DFT results

CaOs4Si2 in Cmmm by r²SCAN → volume 16 A^3/atom